Within DFT (LDA), the (001) surface of Rb2ZrCl2I4 in C2/m, monoclinic (19.2 Å film) (remark: doubtful: it includes the strain energy of another functional's geometry) is found to have a surface energy γ of 0.10 J m⁻².